Computed values

rhombohedral Ca₃LaMg₈ (R3m) | r2SCAN | interband ε2 (0.5 eV) 111 | interband ε2 (0.75 eV) 69 | interband ε2 (1 eV) 51 | interband ε2 (1.25 eV) 27 | interband ε2 (1.5 eV) 15 | interband ε2 (2 eV) 7.8